Simulation summary

| Crystal | Symmetry | Theory | Result |
|---|---|---|---|
| PaPd6Cu | P4/mmm | DFT-r2SCAN | real part of the dielectric function at 633 nm 5.7; imaginary relative permittivity (2nk) at 633 nm 23 |
| In5Sb | Cmmm | DFT-r2SCAN | absorption cross section per particle volume (C_abs/V) for a small sphere immersed in water, 400 to 700 nm 5.6 μm²/μm³; absorption cross section per particle volume (C_abs/V) for a small sphere immersed in water, 700 to 1350 nm 1.5 μm²/μm³ |